Simulation summary

r²SCAN+rVV10 gives the 180° domain wall on the (100) plane in tetragonal PbTiO$_3$ (at -2% biaxial strain across the polar axis) (remark: this method missed its lab check) a 2ξ (tanh wall profile) of 2.3 angstrom. rev-vdW-DF2 on r²SCAN+rVV10 geometries predicts that isolated Y atom on substrate-free 1T-SnS$_2$ single layer with a cross-layer S vacancy pair on nearest-neighbour top and bottom sites (remark: the same calculation in r2SCAN+rVV10 missed its lab check) has an E$_{bind}$ at the most favourable binding site, free-atom reference, positive when bound of 7.77 eV, a relative energy of the permeation transition state (reference: isolated atom) of -5.15 eV, an energy of the most strongly bound site measured from the adatom state on the pristine sheet of -1.75 eV and a transition-state energy of through-layer migration, adatom on the pristine layer as reference of 0.87 eV. transition-state theory on optB88-vdW//r²SCAN+rVV10 gives the reaction C4H10O3P* + H2 → BuPO3H2 + H* at a full inhibitor layer of butylphosphonic acid (bound by BuPO3H2 + OH* → PC4H10O3* + H2O; 4.7 per nm²) on a-Ta$_2$O$_5$ slab with 4.7 surface OH per nm² (1.27 nm² cell, gas at 10 Pa) (remark: r2SCAN+rVV10 missed its lab check on layers' densities and losses; one patch of a glass that a learned potential made; the loss may only thin the layer; the reference surface relaxed to a lower form; the slab has a lower form) a log10(net TOF / s⁻¹) at 150 °C, without competing reactions of -23.0, a log10(net TOF / s⁻¹) at 250 °C, without competing reactions of -16.5, a log10(net TOF / s⁻¹) at 350 °C, without competing reactions of -12.1 and a log10(net TOF / s⁻¹) at 450 °C, without competing reactions of -8.9. r²SCAN+rVV10 predicts that the antipolar Pbca phase of ZrO$_2$ with 3.12% of the cations replaced by La, another 3.12% by Al and 1.56% of the O atoms removed for charge compensation (stress-free, one quasi-random Zr30LaAlO63 cell) (remark: not checked against measurements) has a theoretical electronic band gap (counting any defect levels) of 4.07 eV. rev-vdW-DF2 predicts that the reaction cyclo[C(CHC)CCCHCH]* → cyclo[CCCCHCH]* + CHC* on Al-terminated RuAl(100) has a C···C distance in the TS, breaking bond of 2.37 angstrom, a magnitude of the TS imaginary frequency with the slab atoms held fixed of 141 cm^-1, a q$_{ads}$(TS), net Bader charge of -4.61 e and a ΔE$_{ZPE}$‡ for the forward reaction of -0.08 eV. r²SCAN with semicore states predicts that an In atom (bonded to 6 O at 2.05 to 2.28 Å) in amorphous InGaZnO4 (defect-free, quenched sample 6) (remark: such values missed their lab check, which had only other elements; a learned potential made the glass) has a ¹¹⁵In quadrupole coupling C_Q (eQV_zz/h) of 219 MHz. PBEsol on r²SCAN geometries gives Ag_W in a-WN (mean over sites) (remark: not checked against measurements; a learned potential made the glass; some hops differ from the host atom's; only 2 sites gave a value; sites were chosen for an easy hop of the host's atom) an activation energy of the vacancy hop relative to that of W itself (difference in barriers minus vacancy binding) of -1.10 eV. ωB97M-V/SMD//B3LYP-D4 gives the first intermediate in the aqueous cleavage of the Si-N bond of Si(NHSiH3)(OH)2-NHSiH3 (a cluster model of silicon nitride) by water (3 further explicit waters, in pure water, associative path; at this point: adduct) a Si-N Wiberg bond order (bond to the leaving group) of 0.62, an IAO charge on the central Si atom of 1.78 e and a leaving N atom charge (IAO) of -1.12 e. DFT-LDA gives anatase TiO2 with 1 Ga for Ti and 1 Cl for O in 8 formula units (lowest arrangement found, stress-free) (remark: the same calculation in r2SCAN+rVV10 missed its lab check; these methods wrongly put other TiO2 phases below rutile) a total energy with respect to the rutile phase of 49.3 meV per formula unit. ωB97M-V//r²SCAN+rVV10 gives the reaction O-H* + MoO2Cl2 → O-MoO2Cl* + HCl at a full inhibitor layer of trimethoxy(phenyl)silane (bound by SiPh(OMe)3 + H* → SiC8H11O2* + CH4O; 2.1 per nm²) on a-SiO$_2$ slab with 4.1 surface OH per nm² (1.45 nm² cell) (remark: not checked against measurements; one patch of a glass that a learned potential made; the slab has a lower form) a transition-state energy referenced to the reactants at infinite separation of -0.23 eV, an activation barrier from the adsorbed state of 0.57 eV, a reaction energy before product desorption, relative to the separated reactants of -0.57 eV and a reaction energy including product desorption, relative to the separated reactants of -0.29 eV. PBE0-D3(BJ)//ωB97X-D3(BJ) gives gaseous PBr2⁻ (singlet, anion of: phosphorus dibromide) a triplet energy relative to the singlet (without ZPE) of 0.18 eV. rev-vdW-DF2 predicts that the CH$_3$O adlayer on the Si-terminated CoSi$_2$(111) surface (1.12 nm² cell) has a φ (coverage 0.9 nm⁻²) of 4.94 eV and a Bader net charge per adsorbed species (mean) at 0.9/nm² of -0.80 e. HSE06 (relaxed in HSE06) gives two H sitting in one O vacancy of amorphous In$_2$O$_3$ (remark: a learned potential made the glass; not checked against measurements; the RPA puts such levels lower in energy) a site-to-site variation (standard deviation) of the +2/0 defect level of 0.25 eV. r²SCAN+rVV10 predicts that a shorted metal-ferroelectric-metal structure of Pca2_1 Hf$_{0.5}$Zr$_{0.5}$O$_2$(001) with W(110) as top and bottom electrodes (8 cation planes thick, ordered alloy, bcc W strained to fit the film, abrupt single-domain model, polarization counted from cubic fluorite, with 1/6 O added for each outermost cation at its top interface, at the top electrode) (remark: this method missed its lab check; includes any change in the interface's bonding) has a switching-induced shift of the electron injection barrier (P away from minus toward the electrode) of -0.27 eV, a Φ$_n$(P away from electrode) − Φ$_n$(P toward electrode), scaled to a thick film of -0.24 eV and a λ$_{eff}$ of -0.020 angstrom. r2SCAN meta-GGA predicts that nitrogen at the oxygen position (N$_\text{O}$) in B1 magnesium monoxide (in its lowest form at each charge) (remark: the supercell may bias an open shell's anisotropy; not checked against measurements) has a lowest principal value of the force dipole tensor at defect charge q = +1, Fermi level at the top of the valence band (positive when it dilates the crystal) of 2.0 eV, an intermediate principal component of the defect elastic dipole in charge state +1, Fermi energy at the valence-band maximum, positive for a defect that expands the host of 2.0 eV and a highest elastic dipole principal value for the defect with charge +1, Fermi level at the top of the valence band (expansion positive) of 9.2 eV. HSE06 + Boltzmann transport with a constant mean free path predicts that TiSnSb [Fddd] (r2SCAN structure, axes a < b < c) (remark: not checked against measurements) has a three-axis average of the transverse orbital MR at a field-mean free path product of 100 T nm of 2.0 %, a three-axis average of the transverse orbital MR at a field-mean free path product of 1000 T nm of 54 %, a longitudinal orbital magnetoresistance Δρ/ρ at Bℓ = 100 T nm, averaged over three axes of 0.86 % and a longitudinal orbital magnetoresistance Δρ/ρ at Bℓ = 1000 T nm, averaged over three axes of 15 %.